DFT results

| formula | symmetry | system | functional | remark | result |
|---|---|---|---|---|---|
| Pd3PtAl3Si | R3 | - | DFT-r2SCAN | - | magnetic moment 0.00 μB per atom |
| Mn3Fe4 | I4/mmm | - | DFT-r2SCAN | - | elongation of the equilibrium shape 1; flatness of the equilibrium shape 1.02; share of the equilibrium shape on its main form of face 21 %; mean surface energy of the equilibrium shape 2.043 J/m²; formation energy of a 5 nm particle 0.265 eV per atom; sphericity of the equilibrium shape 0.95 |
| monoclinic yttrium oxytungstate | - | - | DFT-HSE06 | - | theoretical least direct gap 4.89 eV |
| molybdenum monoarsenide (MoAs) | P-6m2 | (10-11) slab | r2SCAN+rVV10 | - | surface energy 1.89 J/m² |
| Ta3GeN(130) surface | Cmcm | - | DFT-r2SCAN | on (130), with the saddle 0.01 eV below the gas | barrier to splitting gaseous NH3 in r2SCAN 0.00 eV |
| CaNiGa4 | Cmcm | (010) surface | DFT-r2SCAN | on (010), next to Ca and Ga | barrier to splitting adsorbed H2 in r2SCAN 0.74 eV; barrier to splitting gaseous H2 in r2SCAN 0.608 eV; transition-state energy for splitting H2 in r2SCAN 0.61 eV |
| K2ZnTe2 | Ibam | - | HSE06+D3 | - | magnetic moment 0.00 μB per atom |
| Pt4Sn5 | P63/mmc | - | r2SCAN+rVV10 | - | density 12.19 g/cm³; energy above competing phases 16 meV/atom; cohesive energy 5.20 eV/atom; states at Fermi level 0.30 per eV per atom |
| SrPdAl | Pbcm | - | DFT-r2SCAN | - | volume 23.1 Å³ per atom |
| Hf6CO2(11-21) surface | P-31m | - | DFT-r2SCAN | - | surface energy 1.82 J/m² |
| Ta6CN2 | P-31m | Zn in an interstitial position | DFT-r2SCAN | - | binding energy of one added Zn atom -4.70 eV; voltage for one added Zn atom -2.35 V; volume that one added Zn atom takes up 12.2 Å³; change of the cell's net moment with one Zn atom added 0.00 μB |
| Ag8Cd15Al8ReO32 | P1 | - | DFT-r2SCAN | - | shear modulus 20 GPa; Young's modulus 55 GPa |
| In7AlP8 | F-43m | - | DFT-r2SCAN | - | density 4.47 g/cm³; energy above competing phases 10 meV/atom; cohesive energy 3.38 eV/atom |
| Ra4SrHf5O15 | R-3m | - | DFT-r2SCAN | - | bulk modulus 169 GPa |
| LiNb5O8 | P21/c | neutral vacant O site | DFT-r2SCAN | - | change of the net moment by a vacancy 1.71 μB |
| Mo2OsB2 | Pnnm | (031) surface | DFT-r2SCAN | - | work function 4.92 eV |
| SrCa2Zn | P4mm | - | DFT-r2SCAN | - | magnetic moment 0.00 μB per atom |
| Mn5Si3-type Y5Si3 | - | - | DFT-r2SCAN | - | formation energy -0.79 eV per atom |
| Cu15AgAl4 | P4/mmm | - | DFT-r2SCAN | - | shear modulus 48 GPa; Young's modulus 130 GPa |
| Cu2InO4 | I41/a | neutral vacant O site, O-rich chemical potentials | DFT-r2SCAN | - | formation energy 2.12 eV |
| HfTaBe4 | P6/mmm | - | DFT-r2SCAN | - | formation energy -0.22 eV per atom |
| Na2Zn3 | R-3m | - | DFT-r2SCAN | - | magnetic moment 0.00 μB per atom |
| Hf3C2N | P-3m1 | isolated Sn impurity | DFT-r2SCAN | - | heat of solution of Sn 3.90 eV; heat of solution of Sn at saturation 3.90 eV; change of volume by one atom of Sn 1.9 Å³ |
| ScWO4(010) surface | Cmmm | - | r2SCAN+U | - | adsorption energy of H2O on a metal or metalloid ion -1.04 eV; adsorption energy of CO on a metal or metalloid ion -0.47 eV; adsorption energy of CO on a metal or metalloid ion less that of H2O 0.57 eV |
| zirconium molybdate (ZrMo2O8) | P-3m1 | - | DFT-HSE06 | - | theoretical least direct gap 4.68 eV |
| SrHf3N4 | R-3m | - | DFT-r2SCAN | - | theoretical band gap 0.00 eV |
| Bi7TiSb24Se48 | Cm | - | DFT-HSE06 | - | theoretical band gap 0.91 eV |
| BaHg(211) surface | Pm-3m | - | DFT-r2SCAN | - | surface energy 0.50 J/m² |
| NbBe3 | R-3m | (0001) surface | DFT-r2SCAN | on the NbBe2 side of (0001), with the saddle 0.18 eV below the gas | barrier to splitting gaseous H2 in r2SCAN 0 eV |
| B2 RhGa(110) surface | - | sites: 1 | RPA, on RPBE's structures | - | adsorption energy of CO in the RPA -1.35 eV |
| Li2GeVO5 | P4/nmm | - | r2SCAN+U | the magnetic order is undecided | largest atomic moment 0.71 μB; magnetisation 0.00 T; lead of parallel spins over the best other order 0.0 meV per magnetic atom |
| NiHfTe2 | Cmce | - | r2SCAN+rVV10 | - | volume 24.4 Å³ per atom |